Computed values

LAK on r²SCAN geometries gives an H atom (of a hydroxyl; nearest O at 0.987 and 1.80 Å; its O has Zn at 1.96 Å (which has 5 O), In at 2.14 Å (5 O)) at interstitial H (charge -1; as a hydroxyl; nearest metals Zn at 2.3 Å, In at 2.6 Å, Zn at 2.9 Å, In at 2.9 Å and Ga at 2.9 Å) in a-InGaZnO4 at a low density of 5.53 g/cm³ (remark: such values missed their lab check, which had only other elements; a learned potential made the glass; metals trap two of the electrons, and in HSE06 such forms are almost never as stable as charge +1) a ²H quadrupolar coupling constant (C_Q) of 0.227 MHz and an asymmetry parameter η of the electric field gradient tensor of 0.03.